compound, symmetry, system, functional, result
tetragonal Ti₂MnFe, "P4/mmm, tetragonal", +2.25% biaxial strain in the (001) plane, LDA (VWN), density of states within about 0.2 eV of the Fermi energy 0.786 states/eV per atom; mean Fermi velocity ⟨vF⟩ 3.251 10⁵ m/s; spin polarisation in the vicinity of the Fermi level -24.71 %; maximum spin magnetic moment on a single atom 0.501 μ_B
rhombohedral LuScTe₂, "R3̄m, rhombohedral", -, DFT-PBEsol, density of states within about 0.2 eV of the Fermi energy 0.659 states/eV per atom; mean Fermi velocity ⟨vF⟩ 5.569 10⁵ m/s
α-NiS, P63/mmc, +1.5% uniaxial strain along [1-100], DFT-r2SCAN, density of states within about 0.2 eV of the Fermi energy 0.625 states/eV per atom; mean Fermi velocity ⟨vF⟩ 3.442 10⁵ m/s
tetragonal Cu₂GeSnO₄, "P4mm, tetragonal", -, vdW-DF-C09, density of states within about 0.2 eV of the Fermi energy 0.353 states/eV per atom